Computed values

| Formula | Case | Method | Shortest bond length between an O atom of the adsorbate and an Pt atom of the surface [Å] |
|---|---|---|---|
| O$_{2}$ adsorbed on the bare (111) facet of Pt | adsorbed without dissociation, 0.94/nm² | RPBE | 2.03 |